Simulation summary

Crystal; Symmetry; experiment; Functional; Result
SrZnAl2; Cmcm; -; r2SCAN; "free-carrier plasma energy without interband screening 4.21 eV; position of the lowest plasmon resonance 11.82 eV; solar absorptance α_s (opaque) 42 %; T_vis of a 10 nm film 18 %; width of the photon-energy range with hyperbolic dispersion 0.00 eV; avg. Im ε_inter for λ from 800 to 2500 nm 26"
CsNaAg2Po2; P-3m1; -; r2SCAN+rVV10; E(VB) − E(VB−1) 0.00 eV
Sr₂Pd₃InGa₄; P-4m2, #115; -; r2SCAN; "imaginary part of the dielectric constant due to interband transitions at 0.5 eV 80; imaginary part of the dielectric constant due to interband transitions at 0.75 eV 40; imaginary part of the dielectric constant due to interband transitions at 1 eV 37; imaginary part of the dielectric constant due to interband transitions at 1.25 eV 23; imaginary part of the dielectric constant due to interband transitions at 1.5 eV 19; imaginary part of the dielectric constant due to interband transitions at 2 eV 10"
Mg₈Mn₃O₁₁; R-3m, #166; -; r2SCAN+U; "single-crystal elastic constant C11 319 GPa; single-crystal elastic constant C12 87.1 GPa; single-crystal elastic constant C13 79.5 GPa; single-crystal elastic constant C33 348 GPa; single-crystal elastic constant C44 98.6 GPa; single-crystal elastic constant C14 -17.3 GPa"
Na3LaNp2Se6; C2/m; -; HSE06; calculated energy gap 1.46 eV
KFe(HPO3)2; P63mc; -; r2SCAN+U; "density-of-states mass of conduction electrons 12 m_e; 300 K effective density of conduction-band states N_C 1e+21 per cm³; ΔE to next CB (same spin) 0.00 eV; hole eff. mass 2.0 m_e; density-of-states mass m_d* for holes 3.7 m_e; N_V (300 K) 1.8e+20 per cm³"
Yb₂Cu₃(TeO₃)₄Cl₄; P-1, #2; -; r2SCAN+U+rVV10; heat of formation -1.60 eV atom⁻¹
SrAg₃Al; Cmcm, #63; -; r2SCAN; V/N 21.7 Å3/atom
Y5CoZn4; P4/mmm; -; r2SCAN; K_0 67 GPa
MnCo₅Ga₆; Immm, #71; -; r2SCAN; heat of formation -0.17 eV atom⁻¹
SrPd₂Sb₂; P4/nmm, #129; band gap = 0 eV (CaBe2Ge2 type, a metal, no gap); HSE06; calculated E_g (with SOC) 0.00 eV
NpPt; Cmcm, #63; -; r2SCAN; "single-crystal elastic constant C44 38.4 GPa; single-crystal elastic constant C55 44.5 GPa; single-crystal elastic constant C66 19.6 GPa"
LaSe₃; Cmcm, #63; -; r2SCAN+rVV10; "width of the photon-energy range with hyperbolic dispersion 2.28 eV; avg. Im ε_inter for λ from 800 to 2500 nm 8.9"
NaNi₂P₃O₁₀; P2₁/m, #11; -; r2SCAN+U; "energy above the convex hull 2 meV per atom; calculated density 3.74 g/cm^3"
Sr₂ZnFeO₆; Fm-3m, #225; -; HSE06; calculated spin-resolved band gap (one channel) 1.23 eV
BaPd2Bi2; P21/m; -; r2SCAN+rVV10; resistivity–mean free path product along the worst axis 47.5 ×10⁻¹⁶ Ω m²